Simulation summary

Within DFT-r2SCAN, ScMgZn2 [Fm-3m] is found to have a DOS at the Fermi level of 0.33 per eV per atom.
SnNb3S6 [P6322] was studied in DFT-r2SCAN, where its DOS at the Fermi level equals 0.29 per eV per atom.
Within DFT-r2SCAN, SrGa [Cmcm] is found to have a DOS at the Fermi level of 0.80 per eV per atom.
Within DFT-r2SCAN, Ta10Ga6B [P-31m] is found to have a DOS at the Fermi level of 0.51 per eV per atom.
Within DFT-r2SCAN, ScHf2Pd3 [Imma] is found to have a DOS at the Fermi level of 0.80 per eV per atom.
BaInSn [P63/mmc] was studied in DFT-r2SCAN, where its DOS at the Fermi level equals 0.21 per eV per atom.
Within DFT-r2SCAN, Ce3Ru2In3 [C2/m] is found to have a DOS at the Fermi level of 0.68 per eV per atom.
Within DFT-r2SCAN, Zr6Ru5Pt [Immm] is found to have a DOS at the Fermi level of 0.61 per eV per atom.
Within DFT-r2SCAN, SrTi2Ir2 [I4/mmm] is found to have a DOS at the Fermi level of 0.86 per eV per atom.
Within DFT-r2SCAN, Y2AsO [R-3m] is found to have a DOS at the Fermi level of 0.36 per eV per atom.
HfPt7Ge2 [I4/mmm] was studied in DFT-r2SCAN, where its DOS at the Fermi level equals 0.25 per eV per atom.
La2PtSn2 [C2/m] was studied in DFT-r2SCAN, where its DOS at the Fermi level equals 0.63 per eV per atom.